Computed values

[r2SCAN] La₂MgIn₃ (Fmmm): ρλ along the worst axis = 34.7 ×10⁻¹⁶ Ω m²
[r2SCAN] TiAl₃C₃ (P6₃/mmc): ρλ along the worst axis = 542 ×10⁻¹⁶ Ω m²
[r2SCAN] Y5As4S (Immm): ρλ along the worst axis = 38.3 ×10⁻¹⁶ Ω m²
[r2SCAN] Mn₃Si₄ (I4/mmm): ρλ along the worst axis = 78.3 ×10⁻¹⁶ Ω m², transport spin polarisation = -41 %
[r2SCAN] VRu3 (Pmm2): ρλ along the worst axis = 10.6 ×10⁻¹⁶ Ω m²
[r2SCAN] ordered In₀.₅Ga₂.₅Sn₂ (P4/mmm): ρλ along the worst axis = 7.53 ×10⁻¹⁶ Ω m²
[r2SCAN+rVV10] NbSe2S (P21/m): ρλ along the worst axis = 93.9 ×10⁻¹⁶ Ω m²
[r2SCAN] Sc₂HfZnN (P4/mmm): ρλ along the worst axis = 24.2 ×10⁻¹⁶ Ω m²
[r2SCAN] Sc₁₀Ga₃Bi₃ (P-62m): ρλ along the worst axis = 49.0 ×10⁻¹⁶ Ω m², transport spin polarisation = 19 %
[r2SCAN] NbMnPd₁₄ (P4/mmm): ρλ along the worst axis = 15.3 ×10⁻¹⁶ Ω m², transport spin polarisation = 4 %
[r2SCAN] MgInSn (P2/m): ρλ along the worst axis = 11.1 ×10⁻¹⁶ Ω m²
[r2SCAN] YSc2Ni (Pnma): ρλ along the worst axis = 57.1 ×10⁻¹⁶ Ω m², transport spin polarisation = -5 %
[r2SCAN] La₂EuPt₃Pb₃ (Amm2): ρλ along the worst axis = 53.7 ×10⁻¹⁶ Ω m²
[r2SCAN] Ti2RhGa2 (P4/mbm): ρλ along the worst axis = 22.1 ×10⁻¹⁶ Ω m²
[r2SCAN] ordered Ba₂Sn₀.₅Ge₀.₅ (C2/c): ρλ along the worst axis = 211 ×10⁻¹⁶ Ω m², transport spin polarisation = 8 %
[r2SCAN] Ca3Pd7In2 (R-3m): ρλ along the worst axis = 25.9 ×10⁻¹⁶ Ω m²
[r2SCAN] Y₃Ag₂Al₉ (Immm): ρλ along the worst axis = 42.7 ×10⁻¹⁶ Ω m²
[r2SCAN] Zr₃Fe₄Ge₂Si₂ (Immm): ρλ along the worst axis = 38.8 ×10⁻¹⁶ Ω m²
[r2SCAN] V2NiRh (I4/mmm): ρλ along the worst axis = 6.87 ×10⁻¹⁶ Ω m²
[r2SCAN] Y6N3SeS2 (C2/m): ρλ along the worst axis = 25.9 ×10⁻¹⁶ Ω m²
[r2SCAN] BaAgSi₂ (Cmcm): ρλ along the worst axis = 39.4 ×10⁻¹⁶ Ω m²
[r2SCAN] Sr2Pd2Zn3 (C2/m): ρλ along the worst axis = 22.4 ×10⁻¹⁶ Ω m²
[r2SCAN] NaIr3B2 (P6/mmm): ρλ along the worst axis = 16.3 ×10⁻¹⁶ Ω m²
[r2SCAN] AcPt₂Pb (Pmma): ρλ along the worst axis = 41.8 ×10⁻¹⁶ Ω m²